With r2SCAN+rVV10, we obtain for monoclinic ZnAs2 a density of 5.20 g/cm³, an energy above competing phases of -72 meV/atom and a cohesive energy of 2.80 eV/atom. As measured, it has a density of 5.08 g/cm³.